1. Li2NbO6Ta (R-3), +1% uniaxial strain along [11-20]: DFT (PBEsol) (remark: doubtful) electron band mass 0.60 m₀
2. cotunnite-type calcium hydride (Pnma): r2SCAN meta-GGA (remark: doubtful: the result may have an error that comes from the set-up or the analysis) electron band mass 0.77 m₀